Crystal & Symmetry & Functional & DOS near E$_{F}$ (about ±0.4 eV) [states/eV per atom] \\
\hline
tetragonal Au$_{3}$PdSc$_{2}$ & P4mm, #99 & HSE06 & 0.364 \\